According to r2SCAN+rVV10, the reaction NMe3 → C3H8N* + H* (by C-H scission, on the surface's metal atoms; NMe3 = trimethylamine) on clean TiN(100) (supercell area of 1.16 nm²) has a Bader charge of the reacting Ti atom at the transition state of 1.83 e, a Bader charge of the reacting C atom at the transition state of 0.07 e and a Bader charge of the reacting H atom at the transition state of -0.23 e.